Slip by 1/2[1-10] on (111) in GaP (space group F-43m) (in the shuffle set, under 3% compressive strain along the plane's normal, counting the work against that constant stress) was studied in PBEsol on r²SCAN geometries (remark: not checked against measurements), where its unstable stacking-fault energy, relaxed only along the normal equals 1378 mJ/m². gaseous WF(OH)⁻ (quartet, anion of: fluoro(hydroxo)tungsten) was studied in ωB97M-V//ωB97X-D3(BJ) (remark: the doublet is spin-contaminated, so the true gap may differ much), where its electronic energy of the doublet relative to the quartet equals 0.38 eV. Within PBEsol on r²SCAN geometries, substitutional Fe (Fe_Ir) in Ir (space group Fm-3m) is found to have a local magnetic moment on Fe of 2.07 Bohr magnetons. the Ru adatom on hcp Ru(0001) (ideal cut) was studied in PBEsol + transition-state theory with r²SCAN vibrations (remark: the same calculation in r2SCAN missed its lab check), where its log10 D of the defect itself, not weighted by its concentration, in cm²/s at 300 °C equals -7.9, its log10 of the surface mass-transfer diffusivity δD in cm³/s at 100 °C equals -39.2, its log10 of the surface mass-transfer diffusivity δD in cm³/s at 300 °C equals -29.0 and its log10 of the surface mass-transfer diffusivity δD in cm³/s at 400 °C equals -26.2. The reaction O-H* + MoCl5 → O-MoCl4* + HCl on α-cristobalite SiO2(101) slab terminated by single silanols at a coverage of 4.9 nm⁻² (1.63 nm² cell, gas at 10 Pa) was studied in transition-state theory on HSE06-D3(BJ)//r²SCAN+rVV10 (remark: r2SCAN+rVV10 missed its lab check on sticking probabilities; a higher saddle may lie on the way; includes a surface proton's move), where its Arrhenius activation energy of the surface reaction starting from the adsorbed state at 250 °C equals 0.02 eV and its log10[k(250 °C)/s⁻¹] for the adsorbed precursor state reacting equals 12.4. Within PBEsol ΔSCF on r²SCAN+rVV10 geometries, a C atom (bonded to 3 H and C) of intact adsorbed EtCOOH on bare RuAl (110) substrate (coverage 1.00 per nm²) (remark: not checked against measurements) is found to have a C 1s binding energy plus adsorbate-free surface work function, minus the 1s binding energy of C bonded to 3 H and C in gaseous propionic acid of -1.56 eV. The reaction Si-CH3 + HF → Si-F + CH4 of one molecule with one Si-CH3 bond in organosilicate glass (SiCOH) with one methyl group to each Si (modelled as Si22C22O33H66) (at one 1.86 Å bond picked for a low transition state, with the attacked Si bonded to 2 O and 2 C, and the leaving C to 3 H and 1 Si at angles of 110°, 111° and 112° to the bond) was studied in r²SCAN+rVV10 (remark: not checked against measurements; the glass is a bond-switching model), where its pre-reaction complex (PRC) formation energy from the free gas molecule and the empty glass host equals -0.53 eV. Within scalar-relativistic LDA, an isolated neutral Mo–Pd atom pair (lowest electronic state found, relative to the separate atoms) (remark: not checked against measurements) is found to have an interatomic potential energy U(r) at r = 0.7 Å of 930.7 eV, an interatomic potential energy U(r) at r = 0.8 Å of 541.1 eV, an interatomic potential energy U(r) at r = 0.9 Å of 317.4 eV, an interatomic potential energy U(r) at r = 1 Å of 190.3 eV, an interatomic potential energy U(r) at r = 1.1 Å of 116.1 eV and an interatomic potential energy U(r) at r = 1.2 Å of 70.85 eV. the gas-phase dissociative ionization e⁻ + AsCl → As⁺ + Cl + 2 e⁻ was studied in B2GP-PLYP-D3(BJ)//ωB97X-D3(BJ) (remark: not checked against measurements; an atom's spin-orbit lowering may be too small), where its thermodynamic energy threshold E_thr at 0 K equals 12.76 eV. Tetrakis(dimethylamido)hafnium adsorbed on a full inhibitor layer of acetylacetone (enol) (bound by Hacac + OH* → C5H7O2* + H2O; 2.0 per nm²) on amorphous TiO2 with 4.1 OH per nm² (1.46 nm² cell) was studied in transition-state theory on optB88-vdW//r²SCAN+rVV10 (remark: not checked against measurements; one patch of a glass that a learned potential made; with estimated vibrations), where its activation energy for molecular desorption from the Arrhenius equation at 250 °C equals 1.28 eV, its log10(k_des/s⁻¹) for molecular desorption at 150 °C equals 8.6 and its log10(k_des/s⁻¹) for molecular desorption at 250 °C equals 11.6. Within transition-state theory on RPBE with r²SCAN+rVV10's prefactor, an adsorbed Ir monomer on Cu(100) stretched biaxially by 1.5% (remark: not checked against measurements; the prefactor is assumed, and may be tenfold off) is found to have a surface exchange rate per path for the adatom at 25 °C of 100000 s⁻¹, a surface exchange rate per path for the adatom at 100 °C of 3.2e+06 s⁻¹, a surface exchange rate per path for the adatom at 250 °C of 1.7e+08 s⁻¹ and a surface exchange rate per path for the adatom at 400 °C of 1.5e+09 s⁻¹. PH2 on Si-terminated Mo5Si3(110) was studied in RPBE//rev-vdW-DF2 (remark: the same calculation in rev-vdW-DF2 missed its lab check), where its formation energy ΔEf with respect to gaseous PH3 and H2 equals -1.33 eV.